First-principles data

CdY<sub>2</sub>SiO<sub>6</sub> (R-3), on the lattice of CdLa2SiO6 by DFT-PBEsol => lowest optical phonon at the zone centre (negative if imaginary) 109.0 cm⁻¹
WRu<sub>2</sub>Zn (P4/mmm) by PET-OMat-S (machine-learned potential) => lowest optical phonon at the zone centre (negative if imaginary) 90.58 cm⁻¹